Task: estimate the r²SCAN shifted to the HSE06 gap result for monoclinic Ca2RhF8 (space group C2/m).
Answer: refractive index at 589 nm (at 16° from b) 1.58, refractive index at 589 nm (at 32° from a) 1.68 and refractive index at 589 nm (at 12° from c) 1.90

Q: What does r²SCAN+rVV10 shifted to the HSE06 gap give for monoclinic K2TiI2Br4 (space group C2/m)?
A: The refractive index at 589 nm (at 22° from c) is 2.43, the refractive index at 589 nm (along b) is 2.48 and the refractive index at 589 nm (at 56° from a) is 2.75.

Q: What does r²SCAN+rVV10 shifted to the HSE06 gap give for monoclinic Ba6P2NBr3 (space group C2/m)?
A: The refractive index at 589 nm (perpendicular to the ab plane) is 2.53, the refractive index at 589 nm (along b) is 2.70 and the refractive index at 589 nm (along a) is 2.71.

Task: estimate the r²SCAN+rVV10 shifted to the HSE06 gap result for monoclinic Cs2CeSc2Se6 (space group C2/m).
Answer: refractive index at 589 nm (perpendicular to the ab plane) 2.36, refractive index at 589 nm (along b) 2.84 and refractive index at 589 nm (along a) 2.85

Task: estimate the r²SCAN shifted to the HSE06 gap + spin-orbit coupling result for orthorhombic BaUO4 (space group Pbcm).
Answer: refractive index at 589 nm (along a) 2.05, refractive index at 589 nm (along b) 2.01 and refractive index at 589 nm (along c) 2.02

Q: What does r²SCAN+rVV10 shifted to the HSE06 gap give for trigonal SrYAgBr6 (space group P-31c)?
A: The refractive index at 589 nm (across c) is 1.90 and the refractive index at 589 nm (along c) is 1.88.

Task: estimate the r²SCAN+rVV10 shifted to the HSE06 gap result for orthorhombic Ba4Sb4Se11 (space group Pnnm).
Answer: refractive index at 589 nm (along a) 3.83, refractive index at 589 nm (along b) 3.48 and refractive index at 589 nm (along c) 4.14

Task: estimate the r²SCAN+rVV10 shifted to the HSE06 gap result for Ba4TiAs4 (space group P42/nmc).
Answer: refractive index at 589 nm (across c) 3.64 and refractive index at 589 nm (along c) 4.12

Q: What does r²SCAN+rVV10 shifted to the HSE06 gap give for trigonal HgGaSBr (space group P3m1)?
A: The refractive index at 589 nm (across c) is 2.89 and the refractive index at 589 nm (along c) is 2.75.

Q: What does r²SCAN shifted to the HSE06 gap give for rhombohedral CaPuO4 (space group R-3m)?
A: The refractive index at 589 nm (across c) is 3.02 and the refractive index at 589 nm (along c) is 2.60.

Q: What does r²SCAN+U shifted to the HSE06 gap give for triclinic Ac2NiOsO8 (space group P-1)?
A: The refractive index at 589 nm (at 15° from c) is 2.39, the refractive index at 589 nm (at 11° from b) is 3.39 and the refractive index at 589 nm (nearly perpendicular to the bc plane) is 3.67.

Q: What does r²SCAN shifted to the HSE06 gap give for monoclinic SrGaTaO5 (space group C2/c)?
A: The refractive index at 589 nm (nearly perpendicular to the bc plane) is 1.94, the refractive index at 589 nm (along b) is 1.94 and the refractive index at 589 nm (at 8° from c) is 1.96.

Task: estimate the r²SCAN+U+rVV10 shifted to the HSE06 gap result for ZrVCl6 (space group P-31c).
Answer: refractive index at 589 nm (across c) 2.09 and refractive index at 589 nm (along c) 1.95

Task: estimate the r²SCAN shifted to the HSE06 gap result for orthorhombic Sr2La6Cu3TiO16 (space group Cmmm).
Answer: refractive index at 589 nm (along a) 2.24, refractive index at 589 nm (along b) 2.05 and refractive index at 589 nm (along c) 2.22

Q: What does r²SCAN shifted to the HSE06 gap give for monoclinic Rb3NaV2O7 (space group C2/m)?
A: The refractive index at 589 nm (at 34° from c) is 1.74, the refractive index at 589 nm (along b) is 1.84 and the refractive index at 589 nm (at 24° from a) is 1.85.

Q: What does r²SCAN+rVV10 shifted to the HSE06 gap give for monoclinic C18H12Cl4 (space group P21/c)?
A: The refractive index at 589 nm (at 14° from a) is 1.68, the refractive index at 589 nm (along b) is 2.66 and the refractive index at 589 nm (at 14° from c) is 4.10.

Q: What does r²SCAN shifted to the HSE06 gap give for Li2C2O4 (space group P21/c)?
A: The refractive index at 589 nm (at 18° from a) is 1.51, the refractive index at 589 nm (along b) is 1.56 and the refractive index at 589 nm (at 33° from c) is 1.83.

Task: estimate the r²SCAN shifted to the HSE06 gap result for anti-K2NiF4-type Ca4As2O.
Answer: refractive index at 589 nm (across c) 3.05 and refractive index at 589 nm (along c) 2.80

Q: What does r²SCAN+U shifted to the HSE06 gap give for orthorhombic ZnNiSnO(PO4)2 (space group Pnma)?
A: The refractive index at 589 nm (along a) is 1.73, the refractive index at 589 nm (along b) is 1.74 and the refractive index at 589 nm (along c) is 1.69.

Task: estimate the r²SCAN+rVV10 shifted to the HSE06 gap result for monoclinic BaRuCl6 (space group C2/c).
Answer: refractive index at 589 nm (at 16° from c) 2.15, refractive index at 589 nm (along b) 2.18 and refractive index at 589 nm (at 20° from a) 2.34

Q: What does r²SCAN shifted to the HSE06 gap give for orthorhombic BiNbO4 (space group Cmc21)?
A: The refractive index at 589 nm (along a) is 2.51, the refractive index at 589 nm (along b) is 2.41 and the refractive index at 589 nm (along c) is 2.41.

Q: What does r²SCAN+rVV10 shifted to the HSE06 gap give for monoclinic Ca3DyAs3 (space group Cc)?
A: The refractive index at 589 nm (at 7° from c) is 3.96, the refractive index at 589 nm (nearly perpendicular to the bc plane) is 4.09 and the refractive index at 589 nm (along b) is 4.30.

Task: estimate the r²SCAN shifted to the HSE06 gap result for orthorhombic CaYO(BO3) (space group Pnma).
Answer: refractive index at 589 nm (along a) 1.76, refractive index at 589 nm (along b) 1.74 and refractive index at 589 nm (along c) 1.77

Task: estimate the r²SCAN+rVV10 shifted to the HSE06 gap result for triclinic C30H32N2 (space group P-1).
Answer: refractive index at 589 nm (at 11° from c) 1.68, refractive index at 589 nm (at 47° from b) 1.77 and refractive index at 589 nm (at 33° from a) 1.86

Task: estimate the r²SCAN+rVV10 shifted to the HSE06 gap result for trigonal Ca2TeI2 (space group P-3m1).
Answer: refractive index at 589 nm (across c) 2.21 and refractive index at 589 nm (along c) 2.17

Task: estimate the r²SCAN+rVV10 shifted to the HSE06 gap result for Er4O3Br4 (space group Pmm2).
Answer: refractive index at 589 nm (along a) 2.72, refractive index at 589 nm (along b) 2.54 and refractive index at 589 nm (along c) 2.44

Q: What does r²SCAN shifted to the HSE06 gap give for tetragonal Li2InGaS4 (space group I-4)?
A: The refractive index at 589 nm (across c) is 2.24 and the refractive index at 589 nm (along c) is 2.26.

Task: estimate the r²SCAN shifted to the HSE06 gap result for rhombohedral CaCd3(CO3)4 (space group R32).
Answer: refractive index at 589 nm (across c) 1.77 and refractive index at 589 nm (along c) 1.59

Task: estimate the r²SCAN shifted to the HSE06 gap result for Ba5Ir2O10 (space group C2221).
Answer: refractive index at 589 nm (along a) 1.71, refractive index at 589 nm (along b) 1.81 and refractive index at 589 nm (along c) 3.08

Task: estimate the r²SCAN+rVV10 shifted to the HSE06 gap result for rhombohedral Sb2SeS2 (space group R-3m).
Answer: refractive index at 589 nm (across c) 5.98 and refractive index at 589 nm (along c) 4.51

Task: estimate the r²SCAN+rVV10 shifted to the HSE06 gap result for Cs2BaNpSe4 (space group P2/m).
Answer: refractive index at 589 nm (at 45° from c) 2.25, refractive index at 589 nm (at 28° from a) 2.52 and refractive index at 589 nm (along b) 2.58

Q: What does r²SCAN shifted to the HSE06 gap give for monoclinic RaBi2F8 (space group C2/m)?
A: The refractive index at 589 nm (at 44° from a) is 1.76, the refractive index at 589 nm (along b) is 1.77 and the refractive index at 589 nm (at 35° from c) is 1.77.